1. TiSiC₂ (#160), -1% strain applied along the [0001] axis: WC energy relative to the unstrained cell 1.205 meV/atom, uniaxial stress, positive in tension -3.285 GPa
2. litharge (PbO), (110) in-plane biaxial strain of +3%: r2SCAN+rVV10 energy relative to the unstrained cell 10.03 meV/atom, mean in-plane stress, positive in tension 2.534 GPa
3. B1 CaO, +0.8% strain applied along the [110] axis: r2SCAN+D3(BJ) energy relative to the unstrained cell 0.540 meV/atom, uniaxial stress, positive in tension 1.587 GPa
4. rocksalt SnTe, uniaxially strained by -2.25% along [001], zero transverse strain: DFT (LDA) energy relative to the unstrained cell 7.970 meV/atom, uniaxial stress, positive in tension -3.834 GPa
5. calcium thorium sulfide Ca₂ThS₄ (#65), -3% strain applied along the [001] axis: DFT-r2SCAN energy relative to the unstrained cell 7.388 meV/atom, uniaxial stress, positive in tension -2.868 GPa
6. Sr₂AsBr (#166), (0001) in-plane biaxial strain of +2.4%: WC energy relative to the unstrained cell 6.957 meV/atom, mean in-plane stress, positive in tension 1.399 GPa
7. Ca₂VAsO₇ (#8), -0.5% strain applied along the [100] axis: DFT-PBEsol energy relative to the unstrained cell 0.111 meV/atom, uniaxial stress, positive in tension -0.487 GPa
8. indium gallium aluminum oxide In₂GaAlO₆ (#187), (0001) plane strained biaxially by +2.4%, remaining dimensions unchanged: PET-OMAD-S (machine-learned potential) energy relative to the unstrained cell 16.31 meV/atom, mean in-plane stress, positive in tension 9.140 GPa
9. lead cadmium telluride Pb₃CdTe₄ (#47), (001) in-plane biaxial strain of -2%: DFT-PBEsol (remark: doubtful) energy relative to the unstrained cell 7.386 meV/atom
10. rhombohedral BiAlO₃, (11-20) in-plane biaxial strain of +0.8%: DFT-r2SCAN energy relative to the unstrained cell 1.192 meV/atom, mean in-plane stress, positive in tension 2.118 GPa
11. ordered Sc₀.₅Al₀.₅N (#26), uniaxially strained by +1.5% along [010], zero transverse strain: PET-MAD-S 1.6 (machine-learned potential) (remark: doubtful: it relaxed to a cell whose proportions differ from the given one's by over 8%) energy relative to the unstrained cell 2.293 meV/atom, uniaxial stress, positive in tension 4.001 GPa
12. barium lead iodide BaPbI (#166), +3% strain applied along the [11-20] axis: r2SCAN+rVV10 energy relative to the unstrained cell 2.751 meV/atom, uniaxial stress, positive in tension 0.674 GPa
13. zincblende Sn₀.₅Ge₀.₅, (001) in-plane biaxial strain of +3%: GFN1-xTB (tight binding) energy relative to the unstrained cell 10.59 meV/atom, mean in-plane stress, positive in tension 1.966 GPa
14. Ba₂Ag₂SeTeF₂ (#99), (100) in-plane biaxial strain of -1.5%: DFT-r2SCAN energy relative to the unstrained cell 3.105 meV/atom, mean in-plane stress, positive in tension -1.420 GPa
15. ordered Si₁.₅Ge₀.₅C₃ (#8), (100) plane strained biaxially by +1.5%, remaining dimensions unchanged: OFR2 energy relative to the unstrained cell 6.523 meV/atom, mean in-plane stress, positive in tension 7.206 GPa
16. Rb₃Al₂GaBi₃H₃ (#146), uniaxially strained by +3% along [1-100], zero transverse strain: DFT-PBEsol energy relative to the unstrained cell 4.470 meV/atom, uniaxial stress, positive in tension 1.686 GPa
17. RbK2LaBr6 (R3), +0.5% biaxial strain in the (0001) plane: MACE-MPA-0+D3(BJ) (machine-learned potential) energy relative to the unstrained cell 0.128 meV/atom, mean in-plane stress, positive in tension 0.101 GPa
18. hexagonal diamond Si (P63/mmc), -1.5% biaxial strain in the (0001) plane: DFT-PBEsol energy relative to the unstrained cell 6.606 meV/atom, mean in-plane stress, positive in tension -3.538 GPa
19. AuCl (I41/amd), +3% biaxial strain in the (001) plane: MACE-MPA-0 (machine-learned potential) energy relative to the unstrained cell 2.807 meV/atom, mean in-plane stress, positive in tension 0.525 GPa
20. silver cadmium indium sulfide AgCd₂InS₄ (#121), (001) in-plane biaxial strain of -3%: DFT-PBEsol energy relative to the unstrained cell 6.864 meV/atom, mean in-plane stress, positive in tension -1.535 GPa
21. Al₃PAs₂ (#119), (001) in-plane biaxial strain of +2%: SG4 energy relative to the unstrained cell 5.728 meV/atom, mean in-plane stress, positive in tension 2.081 GPa
22. corundum-type V₂O₃ (#167), (10-10) in-plane biaxial strain of -3.6%: PET-OMat-S (machine-learned potential) energy relative to the unstrained cell 24.56 meV/atom, mean in-plane stress, positive in tension -10.51 GPa
23. BaZrO3 (I4/mcm), +1.5% biaxial strain in the (001) plane: DFT-PBEsol energy relative to the unstrained cell 6.063 meV/atom, mean in-plane stress, positive in tension 4.388 GPa
24. VPt3 (Pm-3m), +1% uniaxial strain along [111]: MEAM (force field) energy relative to the unstrained cell 1.185 meV/atom, uniaxial stress, positive in tension 2.630 GPa